Calculated properties

According to HSE06 ΔSCF on r2SCAN+rVV10 geometries, a surface Ga atom (bonded to 3 N, and to Cl of the adsorbate; 0.1 Å below the adsorbate-free surface's top heavy atom; Ga-N 1.88 to 1.97 Å, Ga-adsorbate Cl 2.52 Å) beside intact adsorbed Si2Cl6 on bare GaN(10-10) (coverage 1.01 per nm²) (remark: its lab check passed, but had no case like this; partly dissociated, with a bond stretched by over 18%; its calibration, in a metal, may not carry over; at best metastable, as a reacted form is lower) has a Ga 2p3/2 BE (vs. E_vac of the adsorbate-free surface, one-point calibration to experiment) of 1123.00 eV.